First-principles data

Calculations on ordered NbPSe0.25S0.75 [C2, monoclinic] with r²SCAN (remark: doubtful: it includes the strain energy of another functional's geometry) yield a ΔH_mix relative to NbPSe (Immm) and NbPS (Immm) of 6.230 meV per atom.